an isolated pair of neutral Cl and Cr atoms, lowest electronic state found, spin-unrestricted by scalar-relativistic r²SCAN -> mean-square total spin ⟨S²⟩ at a distance of 1.8 Å 8.77, mean-square total spin ⟨S²⟩ at a distance of 2 Å 8.77
low-density a-InGaZnO4 (ρ = 5.24 g/cm³), Ga atom (bonded to 4 O; 3.71 Å from the defect) at an O vacancy holding one H (charge -1; as H on metal; the missing O was bonded to 2 Ga and 1 Zn; nearest metals Zn at 1.5 Å, Ga at 1.7 Å, Ga at 2.1 Å, In at 3.3 Å and In at 3.8 Å) by HSE06 on r²SCAN geometries (remark: such values missed their lab check; a learned potential made the glass; metals trap two of the electrons, and in HSE06 such forms are almost never as stable as charge +1) -> ⁷¹Ga quadrupole coupling constant (C_Q) -13.4 MHz